Simulation summary

Task: estimate the r²SCAN+rVV10 result for W(110) slab, initially bare, with N surface coverage of 10.6 atoms per square nanometre (0.85 nm² cell) (remark: a rebuilt layer, which a real surface needn't reach; from a provisional projection).
Answer: average ICOHP of the intact W–W back bonds before surface modification, for a lifted surface W that binds 3 added N -2.57 eV and ICOHP averaged over the remaining back bonds to W after the modification step, for a lifted surface W bonded to 3 of the added N atoms -2.57 eV